compound & space group & system & functional & remark & ordinary weak-field Hall coefficient at 295 K (negative if electron-like) (field along a) [×10⁻¹⁰ m³/C] & ordinary weak-field Hall coefficient at 295 K (negative if electron-like) (field along c) [×10⁻¹⁰ m³/C] & ordinary weak-field Hall coefficient at 295 K (negative if electron-like) (averaged over directions) [×10⁻¹⁰ m³/C] \\
\hline
Ge1 Pd1 Sc1 & P-62m & r2SCAN structure & PBEsol + Boltzmann transport with a constant mean free path & the same calculation in r2SCAN missed its lab check & 1.05 & -0.414 & 0.561 \\